Relaxed structures from a DFT study of a Ga vacancy near the interface of pseudomorphic Al0.25Ga0.75N on GaN(0001)

They can include metastable forms and reference structures, such as a clean host or a free molecule. Learned potentials proposed many of the starting structures, and made any amorphous part.

A periodic cell (Al20Ga139N160, charge +3), relaxed in r2SCAN:
319
Lattice="12.7344 0 0 0 11.0283 0 0 0 25.7721" pbc="T T T"
N 9.519 1.861 0.65
N 6.3 1.836 0.71
N 4.707 4.536 0.72
N 1.585 4.606 0.695
N 7.933 4.581 0.705
N 11.12 4.62 0.689
N 6.355 7.321 0.664
N 0.031 7.439 0.677
N 3.179 7.402 0.711
N 9.538 7.351 0.695
N 4.817 10.084 0.711
N 7.966 10.107 0.706
N 11.15 10.116 0.69
N 2.962 1.602 0.818
N 1.695 10.409 0.862
Ga 7.881 0.911 1.341
Ga 4.763 6.414 1.341
Ga 7.939 6.418 1.341
Ga 11.144 6.519 1.34
Ga 6.386 9.147 1.345
N 1.71 0.842 1.381
Ga 10.823 0.769 1.429
Ga 4.756 0.853 1.377
Ga 3.116 3.611 1.376
Ga 6.337 3.67 1.358
Ga 9.518 3.693 1.353
Ga 12.719 4.025 1.446
Ga 1.612 6.504 1.351
Ga 3.248 9.227 1.389
Ga 9.52 9.157 1.353
Ga 0.032 9.287 1.374
N 1.692 0.86 2.965
N 4.818 0.888 3.303
N 7.985 0.912 3.282
N 11.156 0.912 3.263
N 0.013 3.668 3.276
N 3.186 3.651 3.294
N 6.376 3.662 3.297
N 9.559 3.672 3.286
N 1.603 6.421 3.287
N 4.789 6.412 3.286
N 7.973 6.423 3.286
N 11.164 6.428 3.28
N 0.024 9.19 3.292
N 3.231 9.161 3.31
N 6.397 9.168 3.29
N 9.575 9.184 3.289
Ga 0.059 1.802 3.812
Ga 3.236 1.811 3.888
Ga 4.792 4.582 3.944
Ga 7.958 4.593 3.947
Ga 0.018 7.342 3.949
Ga 6.381 7.334 3.947
Ga 9.557 7.34 3.946
Ga 1.642 10.075 3.887
Ga 7.975 10.097 3.947
Ga 6.393 1.831 3.954
Ga 9.545 1.854 3.963
Ga 1.629 4.596 3.964
Ga 11.123 4.598 3.96
Ga 3.211 7.327 3.954
Ga 4.82 10.082 3.964
Ga 11.162 10.076 3.961
N 0.042 1.812 5.77
N 3.188 1.814 5.829
N 1.613 10.115 5.828
N 6.386 1.828 5.888
N 9.571 1.83 5.883
N 1.604 4.585 5.882
N 4.785 4.58 5.881
N 7.973 4.585 5.885
N 11.158 4.584 5.881
N 0.016 7.346 5.88
N 3.195 7.339 5.887
N 6.38 7.338 5.887
N 9.567 7.342 5.883
N 4.798 10.094 5.893
N 7.977 10.1 5.884
N 11.159 10.101 5.88
Ga 1.61 0.907 6.515
Ga 4.789 0.906 6.525
Ga 7.974 0.905 6.543
Ga 11.174 0.915 6.508
Ga 0.017 3.65 6.508
Ga 3.198 3.655 6.522
Ga 6.38 3.667 6.541
Ga 9.56 3.671 6.543
Ga 1.605 6.426 6.543
Ga 4.788 6.419 6.541
Ga 7.971 6.423 6.54
Ga 11.158 6.428 6.54
Ga 0.025 9.188 6.522
Ga 3.2 9.182 6.526
Ga 6.387 9.174 6.544
Ga 9.563 9.179 6.542
N 1.6 0.912 8.453
N 4.782 0.913 8.467
N 7.972 0.911 8.48
N 11.163 0.916 8.451
N 0.01 3.658 8.453
N 3.192 3.662 8.463
N 6.377 3.669 8.482
N 9.561 3.669 8.478
N 1.6 6.423 8.478
N 4.784 6.424 8.48
N 7.971 6.426 8.48
N 11.155 6.425 8.477
N 0.016 9.186 8.462
N 3.189 9.184 8.469
N 6.38 9.182 8.482
N 9.565 9.184 8.481
Ga 0.013 1.828 9.122
Ga 3.192 1.829 9.12
Ga 6.376 1.829 9.125
Ga 9.566 1.83 9.119
Ga 1.601 4.582 9.116
Ga 4.781 4.586 9.125
Ga 7.969 4.589 9.13
Ga 11.156 4.585 9.121
Ga 0.011 7.348 9.123
Ga 3.192 7.344 9.125
Ga 6.377 7.343 9.128
Ga 9.562 7.343 9.13
Ga 1.602 10.105 9.122
Ga 4.785 10.103 9.121
Ga 7.97 10.102 9.131
Ga 11.159 10.107 9.117
N 0.007 1.83 11.068
N 3.187 1.832 11.064
N 6.372 1.83 11.072
N 9.56 1.832 11.065
N 1.598 4.589 11.065
N 4.776 4.59 11.072
N 7.967 4.591 11.076
N 11.149 4.59 11.069
N 3.188 7.346 11.072
N 6.372 7.346 11.072
N 9.557 7.345 11.076
N 0.006 7.35 11.066
N 1.595 10.108 11.069
N 4.782 10.106 11.069
N 7.963 10.106 11.076
N 11.153 10.109 11.066
Ga 1.598 0.916 11.719
Ga 4.778 0.915 11.716
Ga 7.967 0.916 11.717
Ga 11.148 0.916 11.718
Ga 0.006 3.671 11.707
Ga 3.186 3.669 11.717
Ga 6.371 3.671 11.706
Ga 9.558 3.669 11.716
Ga 1.595 6.428 11.714
Ga 4.78 6.429 11.717
Ga 7.963 6.43 11.72
Ga 11.15 6.429 11.716
Ga 0.005 9.186 11.716
Ga 3.188 9.187 11.705
Ga 6.371 9.184 11.717
Ga 9.558 9.187 11.706
N 1.622 0.936 13.677
N 4.743 0.935 13.675
N 7.991 0.936 13.675
N 11.113 0.936 13.676
N 3.182 3.638 13.676
N 9.552 3.639 13.676
N 0 3.674 13.653
N 6.366 3.675 13.651
N 1.561 6.448 13.673
N 4.806 6.449 13.675
N 7.928 6.45 13.677
N 11.175 6.449 13.675
N 0.001 9.154 13.675
N 3.183 9.189 13.651
N 6.367 9.153 13.675
N 9.553 9.19 13.652
Ga 0 1.838 14.293
Al 3.183 1.837 14.279
Ga 6.366 1.837 14.288
Al 9.551 1.837 14.279
Ga 1.591 4.594 14.291
Ga 4.775 4.594 14.289
Ga 7.957 4.593 14.288
Ga 11.143 4.594 14.291
Al 0.001 7.351 14.275
Ga 3.183 7.351 14.289
Al 6.366 7.351 14.278
Ga 9.551 7.351 14.288
Ga 1.593 10.108 14.291
Ga 4.775 10.108 14.289
Ga 7.958 10.108 14.288
Ga 11.142 10.108 14.291
N 3.178 1.839 16.18
N 9.546 1.838 16.179
N 6.361 1.875 16.25
N 6.361 7.354 16.177
N 9.546 7.39 16.25
N 12.732 7.354 16.174
N 4.74 10.092 16.25
N 12.729 1.876 16.259
N 1.555 4.58 16.256
N 4.801 4.579 16.25
N 7.921 4.578 16.25
N 11.17 4.579 16.255
N 3.179 7.389 16.251
N 1.619 10.095 16.255
N 7.984 10.093 16.25
N 11.107 10.094 16.255
Ga 1.593 0.925 16.848
Ga 4.766 0.922 16.844
Ga 7.955 0.923 16.843
Ga 11.13 0.924 16.848
Ga 3.18 3.672 16.843
Al 6.359 3.677 16.843
Ga 9.543 3.673 16.841
Al 12.729 3.68 16.848
Ga 1.583 6.441 16.847
Ga 4.776 6.438 16.847
Ga 7.947 6.438 16.843
Ga 11.144 6.442 16.843
Al 3.182 9.191 16.842
Ga 6.36 9.185 16.846
Al 9.543 9.192 16.84
Ga 12.73 9.184 16.841
N 6.353 3.678 18.746
N 3.179 9.194 18.744
N 9.539 9.195 18.742
N 1.612 0.944 18.829
N 4.732 0.939 18.812
N 7.976 0.942 18.811
N 11.099 0.942 18.829
N 3.175 3.643 18.812
N 9.538 3.645 18.81
N 12.726 3.683 18.759
N 1.552 6.46 18.819
N 4.797 6.454 18.816
N 7.915 6.456 18.811
N 11.168 6.462 18.812
N 6.355 9.156 18.816
N 12.727 9.155 18.811
Al 3.182 1.846 19.395
Ga 6.351 1.847 19.404
Al 9.528 1.847 19.392
Ga 12.722 1.851 19.397
Ga 1.589 4.603 19.398
Ga 4.769 4.597 19.407
Ga 7.937 4.598 19.398
Ga 11.128 4.606 19.39
Ga 3.179 7.365 19.408
Al 6.356 7.356 19.404
Ga 9.537 7.362 19.398
Al 12.727 7.359 19.406
Ga 1.591 10.101 19.39
Ga 4.761 10.111 19.41
Ga 7.951 10.111 19.399
Ga 11.128 10.099 19.391
N 3.179 1.848 21.3
N 9.517 1.851 21.297
N 6.351 7.354 21.304
N 12.727 7.369 21.313
N 6.341 1.879 21.382
N 12.714 1.888 21.428
N 1.56 4.591 21.38
N 4.785 4.578 21.386
N 7.904 4.58 21.37
N 11.151 4.599 21.367
N 3.176 7.405 21.387
N 9.534 7.396 21.371
N 1.618 10.089 21.369
N 4.727 10.1 21.391
N 7.977 10.097 21.373
N 11.101 10.082 21.376
Ga 1.618 0.909 21.893
Ga 11.075 0.907 21.894
Ga 9.526 3.686 21.95
Al 12.718 3.733 21.913
Ga 4.752 0.927 21.982
Ga 7.932 0.924 21.959
Ga 3.174 3.666 21.979
Al 6.348 3.681 21.968
Ga 4.769 6.439 21.968
Ga 7.936 6.44 21.956
Ga 1.582 6.456 21.963
Ga 11.134 6.461 21.957
Ga 0.001 9.196 21.971
Al 3.173 9.199 21.984
Ga 6.354 9.183 21.961
Al 9.529 9.19 21.958
N 7.963 0.947 23.933
N 11.064 0.941 23.926
N 1.592 0.952 23.908
N 6.341 3.679 23.871
N 9.534 3.65 23.925
N 12.712 3.721 23.856
N 4.787 6.449 23.941
N 1.548 6.466 23.937
N 7.912 6.455 23.925
N 11.178 6.482 23.935
N 6.355 9.147 23.93
N 3.15 9.223 23.906
N 9.541 9.2 23.863
N 4.686 0.946 23.972
N 3.151 3.6 23.979
N 0.018 9.193 23.97
Ga 12.696 1.856 24.059
Ga 6.33 1.849 24.522
Al 9.508 1.86 24.512
Ga 1.587 4.614 24.504
Ga 4.754 4.585 24.532
Ga 7.927 4.6 24.518
Ga 11.108 4.627 24.495
Al 6.353 7.346 24.533
Al 0.004 7.382 24.539
Ga 3.176 7.373 24.524
Ga 9.53 7.362 24.506
Ga 4.774 10.104 24.532
Ga 7.944 10.11 24.516
Ga 11.124 10.102 24.501
Al 3.113 1.802 24.581
Ga 1.593 10.174 24.57

A periodic cell (Al20Ga139N160, charge +3), relaxed in r2SCAN:
319
Lattice="12.7344 0 0 0 11.0283 0 0 0 25.7721" pbc="T T T"
N 6.306 1.82 0.72
N 9.612 1.817 0.679
N 4.746 4.545 0.711
N 11.175 4.539 0.711
N 1.589 4.639 0.71
N 7.957 4.572 0.711
N 0.003 7.339 0.65
N 3.175 7.344 0.689
N 6.358 7.341 0.662
N 9.557 7.342 0.706
N 4.767 10.118 0.688
N 7.958 10.114 0.695
N 11.142 10.117 0.69
N 2.874 1.772 0.815
N 0.307 1.772 0.862
Ga 7.961 0.925 1.34
Ga 9.554 3.654 1.348
Ga 4.805 6.378 1.34
Ga 7.952 6.416 1.339
Ga 11.117 6.372 1.342
Ga 6.408 9.172 1.339
Ga 4.698 0.907 1.373
Ga 11.208 0.904 1.374
N 1.584 1.061 1.384
Ga 0.059 3.698 1.389
Ga 3.126 3.694 1.377
Ga 6.362 3.661 1.359
Ga 1.586 6.446 1.363
Ga 3.473 9.021 1.446
Ga 12.44 9.009 1.433
Ga 9.505 9.177 1.351
N 1.591 1.04 2.964
N 4.762 0.94 3.292
N 7.959 0.937 3.283
N 11.149 0.94 3.292
N -0.001 3.731 3.31
N 3.18 3.729 3.302
N 6.363 3.695 3.298
N 9.552 3.693 3.291
N 7.955 6.45 3.285
N 1.588 6.466 3.295
N 4.77 6.461 3.282
N 11.147 6.46 3.283
N 3.184 9.217 3.278
N 6.361 9.207 3.28
N 9.553 9.209 3.287
N 12.731 9.214 3.268
Ga 1.589 10.184 3.815
Ga 3.19 1.897 3.886
Ga 6.372 1.862 3.941
Ga 9.542 1.863 3.944
Ga 12.724 1.896 3.885
Ga 7.958 4.612 3.944
Ga 6.37 7.367 3.946
Ga 9.543 7.366 3.943
Ga 7.956 10.131 3.944
Ga 1.591 4.631 3.969
Ga 4.785 4.623 3.953
Ga 11.128 4.622 3.954
Ga 0.002 7.349 3.97
Ga 3.178 7.349 3.967
Ga 4.8 10.146 3.963
Ga 11.116 10.146 3.962
N 0.014 1.855 5.827
N 3.166 1.855 5.827
N 1.589 10.162 5.773
N 6.364 1.855 5.878
N 9.551 1.856 5.88
N 1.591 4.625 5.894
N 4.774 4.617 5.887
N 7.958 4.612 5.884
N 11.141 4.617 5.888
N 0 7.379 5.888
N 3.18 7.379 5.887
N 6.365 7.371 5.883
N 9.55 7.37 5.881
N 4.775 10.129 5.881
N 7.957 10.126 5.88
N 11.14 10.129 5.88
Ga 1.59 0.944 6.515
Ga 4.768 0.945 6.521
Ga 7.957 0.936 6.536
Ga 11.147 0.945 6.521
Ga -0.001 3.694 6.527
Ga 3.181 3.694 6.527
Ga 6.367 3.695 6.538
Ga 9.547 3.695 6.539
Ga 7.957 6.448 6.538
Ga 4.777 6.454 6.544
Ga 11.137 6.454 6.544
Ga 0.009 9.226 6.51
Ga 3.171 9.225 6.51
Ga 6.369 9.205 6.541
Ga 9.546 9.204 6.541
Ga 1.59 6.457 6.551
N 1.59 0.933 8.453
N 4.769 0.937 8.461
N 7.957 0.933 8.476
N 11.147 0.937 8.462
N -0.001 3.686 8.47
N 3.182 3.686 8.467
N 6.365 3.691 8.48
N 9.55 3.691 8.478
N 1.59 6.449 8.483
N 4.772 6.45 8.48
N 7.957 6.448 8.479
N 11.143 6.45 8.48
N 0.007 9.212 8.453
N 3.173 9.212 8.455
N 6.364 9.206 8.478
N 9.551 9.205 8.48
Ga 0 1.85 9.122
Ga 3.18 1.851 9.12
Ga 6.364 1.851 9.123
Ga 9.551 1.852 9.121
Ga 1.592 4.607 9.123
Ga 4.771 4.609 9.125
Ga 7.959 4.61 9.128
Ga 11.141 4.609 9.125
Ga -0.001 7.373 9.122
Ga 3.182 7.372 9.124
Ga 6.366 7.366 9.128
Ga 9.549 7.365 9.13
Ga 1.589 10.129 9.123
Ga 4.771 10.127 9.116
Ga 7.956 10.125 9.128
Ga 11.147 10.127 9.117
N 0.001 1.843 11.069
N 3.18 1.846 11.064
N 6.364 1.843 11.071
N 9.552 1.846 11.066
N 1.593 4.605 11.07
N 4.77 4.605 11.072
N 7.96 4.605 11.075
N 11.141 4.605 11.072
N -0.001 7.365 11.066
N 3.182 7.363 11.071
N 6.366 7.361 11.071
N 9.55 7.359 11.076
N 1.588 10.121 11.069
N 4.774 10.12 11.066
N 7.955 10.119 11.074
N 11.146 10.12 11.066
Ga 1.592 0.928 11.719
Ga 4.771 0.928 11.716
Ga 7.959 0.929 11.716
Ga 11.141 0.928 11.716
Ga -0.001 3.684 11.706
Ga 3.182 3.682 11.717
Ga 6.365 3.684 11.705
Ga 9.55 3.682 11.716
Ga 1.589 6.444 11.714
Ga 4.774 6.443 11.717
Ga 7.956 6.442 11.72
Ga 11.144 6.443 11.717
Ga -0.001 9.199 11.718
Ga 3.182 9.201 11.707
Ga 6.364 9.198 11.716
Ga 9.551 9.2 11.705
N 1.622 0.939 13.677
N 4.742 0.939 13.675
N 7.989 0.94 13.674
N 11.112 0.939 13.675
N 3.182 3.642 13.675
N 9.55 3.643 13.674
N -0.001 3.678 13.651
N 6.366 3.679 13.651
N 1.56 6.454 13.674
N 4.804 6.454 13.676
N 7.927 6.453 13.677
N 11.174 6.454 13.676
N 0 9.158 13.677
N 3.181 9.194 13.653
N 6.365 9.158 13.675
N 9.551 9.194 13.652
Ga -0.001 1.84 14.291
Al 3.182 1.84 14.279
Ga 6.367 1.841 14.288
Al 9.549 1.841 14.276
Ga 1.591 4.597 14.287
Ga 4.775 4.596 14.288
Ga 7.958 4.596 14.29
Ga 11.141 4.597 14.288
Al -0.001 7.354 14.279
Ga 3.183 7.355 14.29
Al 6.366 7.354 14.277
Ga 9.55 7.355 14.288
Ga 1.591 10.111 14.293
Ga 4.774 10.111 14.291
Ga 7.958 10.113 14.288
Ga 11.141 10.111 14.291
N 3.182 1.834 16.18
N 9.549 1.835 16.175
N 1.56 4.574 16.249
N 4.806 4.573 16.25
N 11.172 4.573 16.25
N -0.001 7.35 16.18
N 6.367 7.349 16.175
N 0 1.87 16.255
N 6.367 1.871 16.25
N 7.927 4.573 16.252
N 3.183 7.385 16.255
N 9.55 7.385 16.25
N 1.622 10.088 16.259
N 4.743 10.088 16.255
N 7.989 10.09 16.251
N 11.111 10.088 16.255
Ga 1.597 0.919 16.848
Ga 4.771 0.92 16.843
Ga 7.964 0.92 16.847
Ga 11.133 0.92 16.842
Al -0.001 3.675 16.841
Ga 3.183 3.668 16.843
Al 6.367 3.671 16.845
Ga 9.55 3.665 16.847
Ga 1.585 6.43 16.843
Ga 4.783 6.43 16.843
Ga 7.952 6.432 16.844
Ga 11.145 6.43 16.843
Al 3.184 9.186 16.847
Ga 6.368 9.179 16.844
Al 9.548 9.186 16.841
Ga 12.732 9.18 16.848
N -0.001 3.67 18.743
N 6.366 3.666 18.747
N 9.548 9.181 18.744
N 1.624 0.928 18.829
N 4.745 0.932 18.812
N 7.991 0.931 18.817
N 11.106 0.932 18.812
N 3.182 3.631 18.812
N 9.55 3.628 18.817
N 1.558 6.437 18.814
N 4.811 6.439 18.811
N 7.926 6.443 18.812
N 11.171 6.439 18.811
N 6.367 9.143 18.813
N 12.732 9.143 18.829
N 3.184 9.182 18.758
Al 3.191 1.834 19.395
Ga 6.367 1.836 19.408
Al 9.548 1.83 19.41
Ga 12.724 1.841 19.39
Ga 1.586 4.577 19.407
Ga 4.78 4.579 19.404
Ga 7.953 4.583 19.403
Ga 11.146 4.58 19.405
Ga 3.187 7.336 19.389
Al 6.368 7.341 19.401
Ga 9.548 7.347 19.399
Al 12.731 7.331 19.392
Ga 1.597 10.094 19.396
Ga 4.78 10.105 19.395
Ga 7.963 10.1 19.402
Ga 11.126 10.104 19.392
N 3.192 1.832 21.3
N 9.555 1.822 21.316
N 6.367 7.338 21.303
N 12.73 7.321 21.297
N 6.362 1.859 21.387
N 12.727 1.869 21.369
N 1.559 4.553 21.389
N 4.804 4.554 21.382
N 7.925 4.561 21.375
N 11.178 4.555 21.384
N 3.188 7.36 21.365
N 9.551 7.376 21.373
N 1.624 10.071 21.426
N 4.753 10.089 21.376
N 7.991 10.082 21.376
N 11.098 10.089 21.377
Ga 1.596 0.95 21.892
Ga 1.588 6.414 21.95
Ga 12.69 9.143 21.893
Al 3.223 9.151 21.909
Ga 4.765 0.919 21.978
Ga 7.964 0.913 21.97
Ga 11.14 0.921 21.974
Ga 3.185 3.653 21.981
Al 6.369 3.661 21.97
Ga 9.546 3.656 21.966
Al 12.732 3.659 21.983
Ga 4.791 6.411 21.956
Ga 7.953 6.42 21.959
Ga 11.137 6.41 21.959
Ga 6.376 9.168 21.954
Al 9.54 9.175 21.96
N 1.622 0.908 23.907
N 7.995 0.933 23.946
N 0.012 3.627 23.905
N 9.552 3.619 23.936
N 6.364 3.659 23.872
N 1.557 6.437 23.924
N 4.808 6.425 23.932
N 7.923 6.438 23.929
N 11.179 6.427 23.933
N 6.364 9.136 23.929
N 12.714 9.12 23.924
N 3.209 9.153 23.851
N 9.552 9.176 23.866
N 4.701 0.937 23.978
N 11.145 0.937 23.973
N 3.168 3.588 23.972
Ga 1.589 10.073 24.055
Ga 6.358 1.834 24.532
Al 9.562 1.83 24.545
Ga 1.588 4.583 24.53
Ga 4.776 4.561 24.523
Ga 7.955 4.577 24.523
Ga 11.146 4.562 24.522
Ga 3.187 7.314 24.496
Al 6.368 7.333 24.526
Ga 9.548 7.335 24.515
Al 12.732 7.316 24.513
Ga 4.786 10.102 24.5
Ga 7.961 10.099 24.508
Ga 11.123 10.101 24.502
Ga 0.053 1.803 24.572
Al 3.121 1.798 24.581

A periodic cell (Al20Ga139N160, charge +3), relaxed in r2SCAN:
319
Lattice="12.7344 0 0 0 11.0283 0 0 0 25.7721" pbc="T T T"
N 0.311 1.662 0.701
N 2.881 1.671 0.653
N 6.308 1.831 0.712
N 9.612 1.827 0.67
N 11.204 4.546 0.713
N 1.591 4.616 0.703
N 4.721 4.554 0.712
N 7.958 4.576 0.707
N 6.355 7.336 0.661
N 9.562 7.335 0.705
N 0.032 7.428 0.669
N 3.149 7.434 0.712
N 4.773 10.11 0.7
N 7.96 10.098 0.704
N 11.137 10.108 0.7
N 1.589 10.477 0.701
N 1.591 0.926 1.197
Ga 4.698 0.894 1.303
Ga 7.962 0.912 1.299
Ga 11.211 0.89 1.306
Ga 0.074 3.623 1.318
Ga 3.115 3.623 1.305
Ga 6.353 3.675 1.327
Ga 9.565 3.668 1.316
Ga 4.75 6.444 1.3
Ga 7.953 6.424 1.317
Ga 11.175 6.438 1.301
Ga 1.587 6.463 1.321
Ga 6.366 9.173 1.318
Ga 9.548 9.176 1.33
Ga 0.012 9.278 1.307
Ga 3.165 9.289 1.319
N 4.754 0.909 3.266
N 7.959 0.909 3.262
N 11.157 0.909 3.267
N 0.018 3.668 3.275
N 3.163 3.668 3.268
N 6.361 3.674 3.285
N 9.554 3.671 3.278
N 1.588 6.434 3.285
N 4.774 6.441 3.264
N 7.955 6.434 3.277
N 11.144 6.44 3.264
N -0.001 9.21 3.269
N 3.18 9.214 3.276
N 6.357 9.191 3.28
N 9.557 9.193 3.287
Ga 6.405 1.843 3.918
Ga 9.509 1.844 3.922
Ga 4.803 4.629 3.919
Ga 7.958 4.603 3.924
Ga 11.111 4.628 3.919
Ga 3.198 7.32 3.925
Ga 12.716 7.319 3.929
Ga 6.375 7.355 3.926
Ga 9.54 7.354 3.923
Ga 4.791 10.102 3.948
Ga 7.956 10.099 3.925
Ga 11.125 10.101 3.949
Ga 3.455 1.997 4.048
Ga 1.591 4.608 3.95
Ga 12.456 1.997 4.05
Ga 1.588 9.796 4.054
N -0.001 1.84 5.893
N 3.18 1.84 5.892
N 6.361 1.835 5.863
N 9.555 1.835 5.865
N 1.591 4.603 5.883
N 4.767 4.594 5.864
N 7.958 4.591 5.87
N 11.148 4.594 5.865
N 6.365 7.35 5.872
N 9.55 7.349 5.87
N 3.182 7.362 5.869
N 12.733 7.362 5.871
N 1.589 10.113 5.896
N 4.776 10.11 5.882
N 7.957 10.11 5.871
N 11.14 10.11 5.883
Ga 1.59 0.922 6.545
Ga 7.957 0.914 6.531
Ga 6.369 3.678 6.529
Ga 9.546 3.678 6.529
Ga 1.591 6.449 6.539
Ga 4.78 6.436 6.533
Ga 7.958 6.429 6.527
Ga 11.133 6.436 6.533
Ga 6.377 9.182 6.534
Ga 9.537 9.181 6.534
Ga 4.803 0.901 6.561
Ga 11.111 0.9 6.563
Ga 0 3.713 6.563
Ga 3.18 3.713 6.562
Ga 3.215 9.18 6.565
Ga 12.7 9.181 6.565
N 1.59 0.921 8.466
N 4.774 0.92 8.482
N 7.957 0.921 8.469
N 11.141 0.92 8.483
N -0.001 3.678 8.485
N 3.181 3.678 8.482
N 6.364 3.676 8.469
N 9.551 3.676 8.467
N 1.591 6.436 8.473
N 4.772 6.434 8.47
N 7.958 6.434 8.468
N 11.143 6.434 8.47
N 3.182 9.192 8.487
N 6.365 9.191 8.472
N 9.549 9.191 8.474
N 12.732 9.192 8.485
Ga 3.184 1.84 9.137
Ga 6.371 1.842 9.134
Ga 9.544 1.843 9.132
Ga 12.731 1.839 9.139
Ga 1.592 4.602 9.142
Ga 4.78 4.599 9.134
Ga 7.959 4.598 9.125
Ga 11.133 4.599 9.135
Ga 3.184 7.347 9.138
Ga 12.731 7.348 9.135
Ga 6.368 7.352 9.126
Ga 9.547 7.35 9.129
Ga 1.589 10.111 9.14
Ga 4.782 10.108 9.142
Ga 7.956 10.111 9.13
Ga 11.135 10.108 9.142
N 0 1.836 11.074
N 3.181 1.839 11.069
N 6.367 1.837 11.072
N 9.549 1.84 11.067
N 1.593 4.599 11.077
N 4.773 4.598 11.073
N 7.96 4.597 11.067
N 11.138 4.598 11.073
N -0.001 7.353 11.07
N 3.183 7.351 11.075
N 6.366 7.353 11.065
N 9.55 7.35 11.07
N 1.588 10.114 11.075
N 4.777 10.112 11.077
N 7.955 10.112 11.071
N 11.143 10.112 11.077
Ga 1.592 0.922 11.73
Ga 4.774 0.922 11.727
Ga 7.959 0.92 11.725
Ga 11.138 0.922 11.727
Ga 3.184 3.677 11.727
Ga 6.368 3.678 11.713
Ga 9.547 3.676 11.725
Ga 12.731 3.679 11.716
Ga 1.589 6.437 11.729
Ga 4.778 6.436 11.726
Ga 7.956 6.434 11.722
Ga 11.141 6.436 11.726
Ga 3.183 9.191 11.717
Ga 6.368 9.188 11.725
Ga 9.547 9.19 11.714
Ga 12.732 9.189 11.728
N 1.622 0.939 13.677
N 4.744 0.939 13.675
N 7.989 0.938 13.674
N 11.11 0.939 13.675
N 3.183 3.642 13.675
N 9.549 3.642 13.674
N 6.367 3.678 13.651
N 12.732 3.678 13.652
N 1.56 6.453 13.676
N 4.806 6.453 13.675
N 7.927 6.452 13.673
N 11.172 6.453 13.675
N 3.182 9.191 13.653
N 6.367 9.155 13.674
N 9.548 9.191 13.652
N 12.733 9.156 13.676
Al 3.184 1.84 14.285
Ga 6.367 1.841 14.297
Al 9.549 1.84 14.284
Ga 12.732 1.84 14.298
Ga 1.59 4.597 14.297
Ga 4.776 4.597 14.297
Ga 7.957 4.597 14.298
Ga 11.14 4.597 14.297
Ga 3.183 7.353 14.298
Al 6.367 7.353 14.284
Ga 9.549 7.354 14.298
Al 12.733 7.353 14.285
Ga 1.591 10.11 14.298
Ga 4.776 10.11 14.296
Ga 7.958 10.111 14.298
Ga 11.139 10.11 14.296
N 3.184 1.84 16.176
N 9.549 1.84 16.175
N 6.368 1.876 16.25
N 1.56 4.58 16.249
N 4.807 4.579 16.25
N 11.171 4.58 16.25
N -0.001 7.352 16.175
N 3.183 7.388 16.25
N 6.367 7.354 16.176
N 4.745 10.092 16.248
N 11.109 10.092 16.249
N 12.732 1.876 16.251
N 7.927 4.579 16.252
N 9.549 7.389 16.251
N 1.622 10.092 16.251
N 7.989 10.093 16.252
Ga 1.597 0.925 16.847
Ga 4.771 0.923 16.848
Ga 11.133 0.923 16.848
Ga 3.183 3.673 16.848
Al 6.367 3.678 16.85
Al 12.733 3.681 16.845
Al 3.185 9.19 16.845
Al 9.549 9.191 16.85
Ga 12.731 9.183 16.848
Ga 7.964 0.924 16.853
Ga 9.55 3.671 16.853
Ga 1.585 6.439 16.852
Ga 4.782 6.438 16.852
Ga 7.952 6.438 16.854
Ga 11.147 6.438 16.853
Ga 6.367 9.184 16.853
N 6.366 3.677 18.746
N 12.733 3.683 18.739
N 3.187 9.189 18.738
N 9.549 9.191 18.745
N 1.624 0.94 18.809
N 4.746 0.938 18.808
N 7.991 0.94 18.814
N 11.104 0.938 18.808
N 3.183 3.644 18.808
N 9.55 3.639 18.815
N 1.558 6.455 18.814
N 4.808 6.454 18.814
N 7.925 6.453 18.815
N 11.174 6.454 18.814
N 6.367 9.153 18.815
N 12.73 9.152 18.808
Al 3.189 1.843 19.389
Ga 6.367 1.845 19.408
Al 9.549 1.84 19.408
Ga 12.727 1.85 19.387
Ga 1.586 4.594 19.404
Ga 4.78 4.595 19.407
Ga 7.953 4.593 19.408
Ga 11.147 4.595 19.407
Ga 3.185 7.36 19.406
Al 6.367 7.353 19.409
Ga 9.55 7.359 19.408
Al 12.732 7.353 19.406
Ga 1.597 10.1 19.386
Ga 4.77 10.108 19.404
Ga 7.963 10.108 19.408
Ga 11.136 10.108 19.404
N 3.193 1.846 21.283
N 9.55 1.839 21.309
N -0.001 7.355 21.307
N 6.365 7.352 21.307
N 6.367 1.876 21.38
N 12.725 1.883 21.351
N 1.559 4.577 21.377
N 4.806 4.578 21.378
N 7.926 4.576 21.376
N 11.176 4.579 21.379
N 3.184 7.393 21.377
N 9.552 7.39 21.377
N 1.625 10.083 21.35
N 4.741 10.094 21.377
N 7.991 10.093 21.378
N 11.111 10.093 21.377
Ga 1.596 0.924 21.875
Ga 4.767 0.926 21.955
Ga 7.965 0.924 21.967
Ga 11.138 0.926 21.952
Al -0.001 3.676 21.957
Ga 3.183 3.669 21.954
Al 6.366 3.678 21.965
Ga 9.55 3.672 21.961
Ga 1.586 6.44 21.956
Ga 4.779 6.438 21.964
Ga 7.953 6.437 21.961
Ga 11.149 6.438 21.965
Ga 0.002 9.188 21.951
Al 3.181 9.194 21.956
Ga 6.367 9.183 21.958
Al 9.55 9.19 21.962
N 1.624 0.941 23.816
N 4.721 0.946 23.944
N 7.995 0.945 23.946
N 11.127 0.945 23.941
N 3.174 3.619 23.943
N 9.555 3.638 23.934
N 0.008 3.66 23.875
N 6.362 3.678 23.87
N 1.557 6.457 23.931
N 4.797 6.453 23.942
N 7.923 6.452 23.931
N 11.19 6.454 23.944
N 6.363 9.149 23.93
N 0.013 9.169 23.938
N 3.169 9.208 23.874
N 9.553 9.189 23.867
Ga 0.051 1.812 24.458
Al 3.126 1.808 24.465
Ga 6.357 1.845 24.509
Al 9.564 1.841 24.524
Ga 1.589 4.602 24.5
Ga 4.768 4.586 24.509
Ga 7.956 4.592 24.511
Ga 11.155 4.586 24.509
Al 6.364 7.348 24.524
Al 0.01 7.37 24.523
Ga 3.174 7.372 24.509
Ga 9.551 7.351 24.511
Ga 4.775 10.108 24.5
Ga 7.961 10.104 24.511
Ga 11.136 10.107 24.5
Ga 1.592 10.172 24.458
